Formula & Space group & Theory & K$_0$ [GPa] \\
\hline
Be$_2$Cd$_2$S$_3$Se & Pmm2 & DFT (PBEsol) & 73 \\
Zn$_3$Au$_2$Cu & P4/mmm & DFT (PBEsol) & 140 \\
Ba$_2$N$_2$Cl & C2/c & PET-OMat-S (machine-learned potential) & 34 \\
Y$_2$Sb & P4/nmm & DFT (PBEsol) & 67 \\
In$_2$Zr$_3$Lu & P-3m1 & HSEsol & 96 \\
Mo$_2$WSi$_6$ & C222 & r2SCAN meta-GGA & 227 \\
Cs$_2$AsCl$_5$ & I4mm & DFT (PBEsol) & 11 \\
Al$_3$PdZr$_3$Si$_2$ & P-62m & PET-OMat-S (machine-learned potential) & 131 \\